## θ-Al₂O₃ (#12), magnesium at the aluminum position, on the Al site with 6 O neighbours at a mean 1.93 Å, net spin 1 μB at charge 0 and 0 μB at charge -1
DD-r2SCAN results
remark: such values missed their lab check
effective vibrational energy ħΩ of the charge 0 state along the 0/-1 configuration coordinate: 56 meV
E_rel (q = -1, from the q = 0 geometry): 1.63 eV
Huang-Rhys parameter for charge state -1, from the relaxed geometry of charge state 0: 23
effective vibrational energy ħΩ of the charge -1 state along the 0/-1 configuration coordinate: 63 meV
full width at half maximum of the emission band at 0 K for electron capture at charge 0: 0.79 eV

## a-InGaZnO (In:Ga:Zn = 3:1:2), O atom (bonded to 1 In and 2 Ga; 3.93 Å from the defect) at an O vacancy holding one H (charge -1; as H on metal; the missing O was bonded to 3 In; nearest metals In at 1.9 Å, In at 2.2 Å, In at 2.2 Å, Zn at 3.5 Å and Zn at 3.5 Å)
LAK on r2SCAN geometries results
remark: such values missed their lab check; a learned potential made the glass; it may ionize in a larger cell; metals trap two of the electrons, and in HSE06 such forms are almost never as stable as charge +1; includes a lasting rearrangement of the glass
¹⁷O quadrupolar coupling constant C_Q: 4.35 MHz

## Rh_6 cluster on α-cristobalite SiO₂(101) (4.9 NH₂/nm²), lowest form found, unreacted with the surface
PBEsol results
remark: the same calculation in r2SCAN+rVV10 missed its lab check; may include a change of the surface itself; includes a change of depth between the clusters; rests on an intact structure that is metastable against reacting with the surface; the program warned about an electronic state; the surface is metastable, as it has a lower form
binding energy relative to separate adsorbed clusters of 4 and 2 atoms (positive if bound): 1.26 eV

## dissociation of adsorbed HCHO into adsorbed HCO and H on CH₂CHCH₂-precovered Ir(111) (2.9 CH₂CHCH₂ per nm²), 1.03 nm² cell
RPBE//rev-vdW-DF2 results
remark: the saddle is mainly another motion than the bond's breaking; the clean surface's value is doubtful
transition-state energy relative to that on the clean surface, both referenced to the gas phase: 0.36 eV